Compound & Space group & Case & Theory & Remark & Result \\
\hline
tetragonal TiNbAl$_{2}$ & P4/mmm & 1 + 1 superlattice & r²SCAN & - & volume 16.4 Å3/atom \\
SrNiS3 & P63/mmc & - & DFT-LDA & doubtful: it includes the strain energy of another functional's geometry & E$_{form}$ -0.99 eV atom⁻¹ \\
HfZrZnN & Amm2 & 1 + 1 superlattice & r²SCAN & - & density of states within about 0.4 eV of the Fermi energy 0.392 states/eV per atom \\
Ti4NiPt & P4/mmm & 1 + 1 superlattice & GGA-PBEsol & - & volume 14.9 Å3/atom \\
orthorhombic LaZr$_{2}$Si & Cmcm & - & BEEF-vdW & - & density of states within about 0.4 eV of the Fermi energy 1.206 states/eV per atom \\
Ca2MoSeO8 & P2/c & 2 + 2 superlattice & r²SCAN & - & volume 12.8 Å3/atom \\
Nb2CoIrSi2 & P-4m2 & 1 + 1 superlattice & MS-B86bl & - & E$_{form}$ -0.65 eV atom⁻¹ \\
tetragonal SrCaNb$_{2}$O$_{6}$ & P4/mmm & 2 + 2 superlattice & r²SCAN & - & density of states within about 0.4 eV of the Fermi energy 0.249 states/eV per atom \\